Calculated properties

As1 Sr2 [#139] / r2SCAN+rVV10 / G-modulus: 26 GPa / elastic modulus (E): 62 GPa